rev-vdW-DF2 run on α-cristobalite SiO2(101) with a single-silanol density of 4.9 nm⁻², band of the O-C stretch of CH3 bonded to O (the 3rd highest in wavenumber of 3 such; one mode per cell) at the reacting site before the step O-Hf(OMe)3* → O-HfH(OMe)2* + H2C=O (earlier: Hf(OMe)4 monomer binds at O-H and loses OMe as MeOH), cell area 1.6 nm² (remark: such values missed their lab check in r2SCAN+rVV10) finished: harmonic frequency = 1035 cm^-1